First-principles data

Formula  Space group  Method  Remark  Magnetic moment per atom [μ_B/atom]
Ca1 O5 Ti2  P1, #1  HSE06  -  0.00
Cd1 Cu2 S1 Sn1 Te3  Cm, #8  r²SCAN+rVV10  -  0.00
niobium disilicide  C222, #21  r2SCAN  -  0.00
In2 Mn6 O9  P-31m, #162  r²SCAN+U  -  0.00
W7 Zn1  Im-3m, #229  r2SCAN  -  0.00
Sb1 Se1 Ta8  P4mm, #99  r2SCAN  -  0.00
Ba3 F8 K2  P-3m1, #164  r²SCAN+rVV10  -  0.00
Pd3 S4 Sr1  Pm-3n, #223  r2SCAN  -  0.00
Mo1 O7 V2  P-1, #2  r²SCAN+U  the magnetic order is undecided  0.20
Sc5Al  P-6m2  r2SCAN  -  0.00
Mg1 Mn1 O3  C2/m, #12  HSE06  -  0.00
O4 Pb2 Th1  P4/nmm, #129  r²SCAN+U  -  0.00